DFT results

HSE06 predicts that O on C's site with added H near the interface of nitrided SiO2 on the polar faces of 4H-SiC (3.3 Å into the 4H-SiC from interface 1, the Si face, (0001), of 4H-SiC against nitrided SiO2) (remark: one site in one model; a metastable level; this method missed its lab check) has a position of the +3/+2 charge transition level relative to the valence-band maximum of 4H-SiC of 1.59 eV.

TASK gives V_O + 2H near the Al2O3/4H-SiC(0001) interface (0.8 Å into the amorphous Al2O3 from interface 1, the Si face, (0001), of 4H-SiC against Al2O3) (remark: one site in one model; a metastable level in HSE06; the passivant doesn't stay bonded at the defect; the same calculation in HSE06 missed its lab check) a position of the +4/+3 charge transition level relative to the valence-band maximum of 4H-SiC of 0.39 eV.